First-principles data

PBEsol run on Ag substituting for Al at the Σ3 (112)[11̄0] symmetric tilt grain boundary in CsCl-type RuAl, 1.15 solutes per nm² of boundary (remark: not checked against measurements; a lower, rearranged form isn't counted) finished: most-stable-site segregation energy, bulk RuAl same-site reference, negative when bound = -0.58 eV